First-principles data

Calculations on BaAl2O4 (space group P6322) (+2.4% biaxial strain in the (0001) plane, other dimensions held) with HSE06 yield an electron band mass of 0.44 m₀.

Calculations on BiAsSe2Te (space group R-3m) (on the lattice of BiSbSe2Te) with HSE06+D3 yield a calculated Eg of 0.95 eV.

With PET-OMAD-S (machine-learned potential), we obtain for rhombohedral GeSb2Zn (space group #160) a formation energy from the elements of 0.06 eV per atom.

Calculations on hexagonal SeTe2 (space group #186) (uniaxial ε_[0001] = +3%, ε⊥ = 0) with rev-vdW-DF2 yield an electron band mass of 0.09 m₀.

With SevenNet-0 (machine-learned potential), we obtain for orthorhombic Ni3Sc2 (space group #64) a bulk modulus B of 111 GPa.

Calculations on monoclinic CoMg5S6 (space group #12) with PET-OMat-S (machine-learned potential) yield a V/N of 17.3 Å^3/atom.

Calculations on tetragonal GaLiPdPt (space group #99) with r2SCAN+SOC yield a density of electronic states g(E) within roughly 0.2 eV on either side of the Fermi level of 0.269 states/eV per atom and a mean magnitude of the group velocity on the Fermi surface of 6.988 10⁵ m/s.

Calculations on tetragonal AgCo4Ti5 (space group #123) (+0.5% [110] uniaxial strain) with PBEsol (remark: doubtful) yield a magnetic moment per atom of 0.26 μB per atom.

With PBEsol+SOC, we obtain for trigonal Cl6CsMnY (space group #162) (remark: doubtful: it includes the strain energy of another functional's geometry) a total-energy difference E − E(ordered P312) of 71.08 meV atom⁻¹.

With PBEsol, we obtain for orthorhombic AsBGaSb (space group #25) a reflectivity at 589 nm of 41.43 %, an index of refraction n for 589 nm light of 4.428, an optical extinction coefficient at a wavelength of 589 nm of 0.882, an index of refraction n for 193 nm light of 1.075 and an optical extinction coefficient at a wavelength of 193 nm of 2.664.

Calculations on Lu3PbC (space group Pm-3m) (on the lattice of Lu3SnC) with LAK yield a density of electronic states g(E) within roughly 0.2 eV on either side of the Fermi level of 0.419 states/eV per atom.

Calculations on tetragonal AlCuIr2 (space group #123) with PET-OMat-S (machine-learned potential) yield a formation energy from the elements of -0.38 eV per atom.

Calculations on orthorhombic Co2PuSi2 (space group #69) (uniaxial ε_[100] = +2.25%, ε⊥ = 0) with PBEsol yield an average distance from each atom to its closest neighbor of 2.407 Å, a d_min(Si–first shell) of 2.266 Å and a first-shell Si bond distance (max.) of 2.491 Å.

With SevenNet-l3i5 (machine-learned potential), we obtain for tetragonal Ir2Nb5Zr (space group #115) a GH of 34.20 GPa, a VRH-averaged elastic modulus E of 97.09 GPa, an elastic stiffness constant C11 of 269.4 GPa, an elastic stiffness constant C12 of 177.7 GPa, an elastic stiffness constant C13 of 175.6 GPa and an elastic stiffness constant C33 of 225.9 GPa.

Calculations on monoclinic BaRb2S4Zn2 (space group #12) with PBEsol yield a GH of 14.32 GPa, a VRH-averaged elastic modulus E of 35.47 GPa, a Poisson's ratio (Hill) of 0.238, a longitudinal acoustic velocity (polycrystalline average) of 3.349 km/s and a polycrystalline shear wave velocity of 1.963 km/s.

With r2SCAN, we obtain for monoclinic O8Sr2W3 (space group #12) (-3.6% biaxial strain in (010), no Poisson relaxation) a density of electronic states g(E) within roughly 0.4 eV on either side of the Fermi level of 0.109 states/eV per atom and a mean in-plane stress (negative in compression) of -15.84 GPa.